Compound; Symmetry; Case; Method; Remark; Result
C7H6IN3O4S2; P1; -; r²SCAN+D3(BJ); doubtful; orientationally averaged effective hole mass (harmonic average) 4.050 m_0
chalcopyrite MgSiN2; -; (001)-plane biaxial strain: -2.4%; LAK; -; "orientationally averaged effective hole mass (harmonic average) 1.719 m_0; strain-induced change in total energy 8.483 meV per atom; mean biaxial stress (tension positive) -5.476 GPa"
Hf2GeSiO8; P-4m2, No. 115; (001)-plane biaxial strain: +0.5%; mBJ; -; orientationally averaged effective hole mass (harmonic average) 3.140 m_0
In2Al3N5; C2/m, No. 12; (001)-plane biaxial strain: +1%; TM; -; orientationally averaged effective hole mass (harmonic average) 0.591 m_0
TlRbLi2TeSe; Pm, No. 6; (001)-plane biaxial strain: +3%; r2SCAN; -; orientationally averaged effective hole mass (harmonic average) 0.526 m_0
Sr2ScTaO6; P4/mmm, No. 123; -; PBEsol; doubtful; orientationally averaged effective hole mass (harmonic average) 1.520 m_0
CdZn5S6; R3, No. 146; +4.5% axial strain along [11-20] at fixed cross-section; WC; -; orientationally averaged effective hole mass (harmonic average) 0.424 m_0
AgAl2S3I; Cm, No. 8; -; r2SCAN; doubtful; orientationally averaged effective hole mass (harmonic average) 1.030 m_0